Calculated properties

compound; symmetry; functional; result
cubic HfNbMnCo; F-43m; r²SCAN; "Hf 5d PDOS at EF (states/eV/Hf atom) 0.31; Nb 4d PDOS at EF (states/eV/Nb atom) 0.52; Mn 3d PDOS at EF (states/eV/Mn atom) 0.46; Co 3d PDOS at EF (states/eV/Co atom) 0.25"
Ti4Mn3Pt; Pmmm; r²SCAN; "Ti 3d PDOS at EF (states/eV/Ti atom) 0.26; Mn 3d PDOS at EF (states/eV/Mn atom) 0.59; Pt 5d PDOS at EF (states/eV/Pt atom) 0.15"
tetragonal Ti₂Ni₉Ge; P4/mmm; r²SCAN; "Ti 3d PDOS at EF (states/eV/Ti atom) 0.15; Ni 3d PDOS at EF (states/eV/Ni atom) 0.16; Ge 4s PDOS at EF (states/eV/Ge atom) 0.012; Ge 4p PDOS at EF (states/eV/Ge atom) 0.28"
tetragonal Y₂IrAuC; P4/mmm; r²SCAN; "Y 4d PDOS at EF (states/eV/Y atom) 0.35; Ir 5d PDOS at EF (states/eV/Ir atom) 0.24; Au 5d PDOS at EF (states/eV/Au atom) 0.049; C 2p PDOS at EF (states/eV/C atom) 0.084"
rhombohedral La₈Ir₃PtAu₄; R-3m; r²SCAN; "La 5d PDOS at EF (states/eV/La atom) 0.58; La 4f PDOS at EF (states/eV/La atom) 0.072; Ir 5d PDOS at EF (states/eV/Ir atom) 0.088; Pt 5d PDOS at EF (states/eV/Pt atom) 0.054; Au 5d PDOS at EF (states/eV/Au atom) 0.029"
Pd6AlSn; P4/mmm; r²SCAN; "Pd 4d PDOS at EF (states/eV/Pd atom) 0.66; Al 3p PDOS at EF (states/eV/Al atom) 0.16; Sn 5s PDOS at EF (states/eV/Sn atom) 0.14; Sn 5p PDOS at EF (states/eV/Sn atom) 0.24"
hexagonal SrCu; P6₃/mmc; r2SCAN+rVV10; "Sr 4d PDOS at EF (states/eV/Sr atom) 0.56; Cu 3d PDOS at EF (states/eV/Cu atom) 0.055"
Mg3PdCu2; P4/mmm; r²SCAN; "Pd 4d PDOS at EF (states/eV/Pd atom) 0.17; Cu 3d PDOS at EF (states/eV/Cu atom) 0.062"
monoclinic Zr₂Au₆Zn; C2/m; r²SCAN; "Zr 4d PDOS at EF (states/eV/Zr atom) 0.82; Au 5d PDOS at EF (states/eV/Au atom) 0.058; Zn 3d PDOS at EF (states/eV/Zn atom) 0.006"
monoclinic AgTe₂S; Cm; r2SCAN+rVV10; "Ag 4d PDOS at EF (states/eV/Ag atom) 0.052; Te 5s PDOS at EF (states/eV/Te atom) 0.012; Te 5p PDOS at EF (states/eV/Te atom) 0.43; S 3p PDOS at EF (states/eV/S atom) 0.24"
tetragonal PdSe (palladium(II) selenide); P4₂/m; r²SCAN; "Pd 4d PDOS at EF (states/eV/Pd atom) 0.037; Se 4p PDOS at EF (states/eV/Se atom) 0.055"
orthorhombic Ca₂Pd₂P; Immm; r²SCAN; "Ca 3d PDOS at EF (states/eV/Ca atom) 0.13; Pd 4d PDOS at EF (states/eV/Pd atom) 0.13; P 3p PDOS at EF (states/eV/P atom) 0.29"
Nb2Se3; P21/m; r2SCAN+rVV10; "Nb 4d PDOS at EF (states/eV/Nb atom) 0.66; Se 4p PDOS at EF (states/eV/Se atom) 0.13"
Hf5ZnIn3; P63/mcm; r²SCAN; "Hf 5d PDOS at EF (states/eV/Hf atom) 0.89; Zn 3d PDOS at EF (states/eV/Zn atom) 0.013; In 5s PDOS at EF (states/eV/In atom) 0.013; In 5p PDOS at EF (states/eV/In atom) 0.18"
triclinic RbAg₂IrCl₈; P-1; r2SCAN+rVV10; "Ag 4d PDOS at EF (states/eV/Ag atom) 0.45; Ir 5d PDOS at EF (states/eV/Ir atom) 1.61; Cl 3p PDOS at EF (states/eV/Cl atom) 0.33"
tetragonal CuAu₆Sb; P4/mmm; r²SCAN; "Cu 3d PDOS at EF (states/eV/Cu atom) 0.10; Au 5d PDOS at EF (states/eV/Au atom) 0.098; Sb 5s PDOS at EF (states/eV/Sb atom) 0.040; Sb 5p PDOS at EF (states/eV/Sb atom) 0.57"